* monoclinic Co7 Cr1 Nb8 O48 Sr16 [C2/m]: r2SCAN+U volume 11.8 A^3/atom
* rhombohedral Ba3 Na1 Nb1 O6 [R-3c]: DFT-HSE06 calculated Eg (direct) 4.64 eV
* hexagonal Bi2 Fe1 Tb6 [P-62m]: DFT-r2SCAN bulk modulus B 57 GPa
* monoclinic Ce1 Ga2 Ru1 [P21/m]: DFT-r2SCAN volume 18.4 A^3/atom
* TiSnO4 [P-421m], (110) surface, slab: large: the study of adsorption in HSE06+D4 (starting from r2SCAN's structures) E_ads of CO (HSE06+D4) -0.62 eV
* tetragonal Cu2 Mo1 O4 [I41/amd]: HSEsol calculated VBM–CBM gap 2.78 eV
* rhombohedral O2 Sc1 Sn1 [R-3m]: DFT-r2SCAN elongation of the Wulff shape 1, degree of flatness of the equilibrium particle shape 1.3, area fraction of the dominant facet family in the Wulff shape 38 %, mean specific surface energy of the Wulff polyhedron 0.759 J m⁻², E_form (5 nm NP) -2.543 eV/atom, Wulff shape sphericity Ψ 0.90
* orthorhombic Bi2 Mn1 Rh1 Sb1 [Cmmm]: r2SCAN+rVV10 (remark: with spin-orbit coupling) signed distance to the hull of all other phases (positive above) 125 meV/atom
* (210)-oriented orthorhombic Ge1 Nb1 surface [Pnma]: DFT-r2SCAN work function 4.24 eV
* Hf2Zr8MnSb5 [I422]: DFT-r2SCAN elongation of the Wulff shape 1.01, degree of flatness of the equilibrium particle shape 1, area fraction of the dominant facet family in the Wulff shape 19 %, mean specific surface energy of the Wulff polyhedron 1.51 J m⁻², E_form (5 nm NP) -0.427 eV/atom, Wulff shape sphericity Ψ 0.97
* monoclinic Nb1 O36 Zn35 [Cm]: DFT-r2SCAN formation energy -1.62 eV/atom
* rhombohedral Sb2 Si1 Te4 [R-3m], interstitial hydrogen atom (H_i): a hydrogen-like model (on r2SCAN+rVV10's band mass) (remark: a hydrogen-like estimate) depth of the deepest CTL from the closest band edge 0.00 eV, EC − ED 0.00 eV